Computed values

crystal	space group	case	functional	remark	result
Mo2NbW6Ta3	#71	-	r²SCAN	-	lowest zone-center optical phonon frequency (negative if imaginary) 130.5 1/cm
MgCd5S2Te4	P3m1	at 6 GPa	HSE06	-	lowest zone-center optical phonon frequency (negative if imaginary) 11.37 1/cm
strontium hafnate	#148	+2% biaxial strain in the (0001) plane	r²SCAN	-	lowest zone-center optical phonon frequency (negative if imaginary) 113.4 1/cm; average electronic part of the relative permittivity 3.642; mean long-wavelength refractive index 1.908; birefringence (ne − no) -0.110
ZnCu2Sc3	#123	+1% uniaxial strain along [110], other dimensions held	PBEsol	-	lowest zone-center optical phonon frequency (negative if imaginary) 100.4 1/cm
IrLaCa2Sr	#123	-	PBEsol	-	lowest zone-center optical phonon frequency (negative if imaginary) 51.25 1/cm
GeCu2O4	#15	+2.4% uniaxial strain along [100], other dimensions held	HSE06	-	lowest zone-center optical phonon frequency (negative if imaginary) 117.9 1/cm
Ca4S3Se	#123	at 1 GPa	r²SCAN	-	lowest zone-center optical phonon frequency (negative if imaginary) 76.96 1/cm; average electronic part of the relative permittivity 4.746; mean long-wavelength refractive index 2.179; birefringence (ne − no) -0.003
ThLiNS	#166	on the lattice of LiThNSe	r²SCAN	-	lowest zone-center optical phonon frequency (negative if imaginary) 88.11 1/cm; average electronic part of the relative permittivity 5.591; mean long-wavelength refractive index 2.365; birefringence (ne − no) -0.093
Al4PAs2Sb	R3m	at 6 GPa	PBEsol	-	lowest zone-center optical phonon frequency (negative if imaginary) 38.73 1/cm; directionally averaged lattice thermal conductivity κL at 300 K 14.26 W m⁻¹ K⁻¹; κL (⊥ c, 300 K) 17.96 W m⁻¹ K⁻¹; average κL at 300 K (isotopically pure) 14.32 W m⁻¹ K⁻¹
WRbCs2F6	#225	-	PBEsol	-	lowest zone-center optical phonon frequency (negative if imaginary) -99.46 1/cm
HfMoS3Te	P3m1	at 3 GPa	rVV10	-	lowest zone-center optical phonon frequency (negative if imaginary) 27.97 1/cm
zinc-blende gallium arsenide	-	+2.4% uniaxial strain along [111]	PET-OMat-S+D3(BJ) (machine-learned potential)	-	lowest zone-center optical phonon frequency (negative if imaginary) 253.8 1/cm
Mn2CaP2	#11	-	PBEsol	doubtful	lowest zone-center optical phonon frequency (negative if imaginary) 132.4 1/cm
AlZnSbTe	#160	-	PET-OMAD-S+D3(BJ) (machine-learned potential)	-	lowest zone-center optical phonon frequency (negative if imaginary) 42.87 1/cm
tetragonal BaO2	I4/mmm	-3% biaxial strain in the (110) plane	r²SCAN	-	lowest zone-center optical phonon frequency (negative if imaginary) 135.9 1/cm
AlIn4PSb4	#160	-	PET-MAD-S 1.6 (machine-learned potential)	-	lowest zone-center optical phonon frequency (negative if imaginary) 27.49 1/cm